According to MGGAC, a thin (0001)-oriented layer of Ni2 Sn3 (about 12 Å thick, with In for the outermost Sn) has a vacuum work function of 4.05 eV.
According to DFT (r2SCAN), the (110) face of Ag1 Pd2 Sn1 (space group Fm-3m, cubic) (9.0 Å film) has a near-Fermi-level density of states (DOS, window half-width ≈ 0.2 eV) of 0.412 states/eV per atom.
According to hybrid DFT (HSE06), Cd1 Mg2 Mn1 S2 Te2 (space group Cm, monoclinic) has an E_f of -1.02 eV per atom.
According to DFT (PBEsol), Co4 Ni1 Pd1 (space group P3m1, trigonal) has a lowest zone-centre optic mode frequency (negative when imaginary) of 66.56 1/cm.